Computed values

Compound; Symmetry; System; Method; Remark; Result
CsRb2ReO4; I-4, No. 82; ε_biax = +1.6% in the (001) plane; DFT (PBEsol); -; "strain energy E_s 1.724 meV per atom; average in-plane stress (tensile positive) 0.797 GPa"
Zr2Ag3; I4/mmm; -; SevenNet-0 (machine-learned potential); -; ΔH_f 0.0 eV/atom
antiperovskite Gd3AlC; -; -; SevenNet-0 (machine-learned potential); -; average volume per atom 24 Å³/atom
Sr3BeN2O; P4/mmm; -; r2SCAN meta-GGA; -; "lattice parameter along the a axis 3.771 Å; c lattice constant 8.460 Å; theoretical density 4.360 g/cc; avg. NN distance r_NN 2.094 Å"
AlB2As3; P3m1; -; PET-MAD-S 1.6 (machine-learned potential); -; wavenumber of the lowest-lying optical phonon at the Brillouin zone centre (negative if imaginary) 84.09 cm^-1
VW2; I4/mmm, No. 139; +4.5% shear deformation between [001] and [110]; PBEsol+DMFT; -; "max. long-lived d moment (PM state) 0.071 μB; maximum instantaneous local moment of a d shell 1.780 μB; ratio of the quasiparticle effective mass to the band mass 1.079"
TlMgGaCl6; P312; -; r2SCAN meta-GGA; -; "theoretical density 3.404 g/cc; avg. NN distance r_NN 2.486 Å; lattice parameter along the a axis 6.344 Å; c lattice constant 7.154 Å; average of the 6 shortest interatomic distances from the Ga site 2.381 Å"
Al5P4Sb; Imm2; -; GFN1-xTB (tight binding); without LO-TO splitting; ω_max(Γ) 431 cm^-1